DFT results

crystal	symmetry	case	method	remark	result
Ca1 F1 H1	F4̄3m	-	RPA@r2SCAN	-	enthalpy of mixing ΔH_mix from the Fm3̄m end members CaF₂ and CaH₂ 11.29 meV/atom
Ag3SiTe4	Pmn21	(010) surface, 7.6 Å film	PBEsol	-	N(E) within ~0.2 eV of E_F 0.303 states/eV per atom
Bi1 O4 Y1	P2/c	(001) slab, 8.2 Å thin film	r2SCAN+D3(BJ)	-	computed energy band gap 1.62 eV
C3 Ge4 Si7	Cm	neutral Ge antisite on the Si site (site 3 of 7), 42 atoms per supercell, pure elements as reference	r2SCAN+SOC	doubtful: it includes the strain energy of another functional's geometry	energy of formation 0.36 eV
YNi2Zn	Pmma	-	MACE-MPA-0 (machine-learned potential)	-	bulk modulus K 92 GPa
Al2 Ga3 In1 P6	C2	(100) slab, 17.6 Å thin film	PBEsol+D3(BJ)	-	computed E_g (direct) 1.084 eV
ordered Cs₁.₅Rb₀.₅CdSnTe₄	P222	-	HSE06	-	formation energy from the elements -0.77 eV atom⁻¹
Au2 Ba1 Bi1 In1	I4̄m2	(100) slab, 9.4 Å thin film	r2SCAN	-	workfunction 3.69 eV
In2MnNiO6	P21/c	(010) surface, 8.0 Å film	r2SCAN	-	maximum site-projected spin moment 2.748 μ_B
P1 Pd2 Te3	P3̄m1	-	r2SCAN+D3(BJ)-ATM	-	N(E) within ~0.4 eV of E_F 0.399 states/eV per atom
La1 Mg1 Sn1	I4/mmm	(100) slab, 9.1 Å thin film	SOGGA	-	workfunction 3.33 eV
Cd1 Hg2 Te3	I4̄m2	(100) slab, 9.2 Å thin film	HISS	doubtful: it includes the strain energy of another functional's geometry	surface formation energy 0.19 J/m²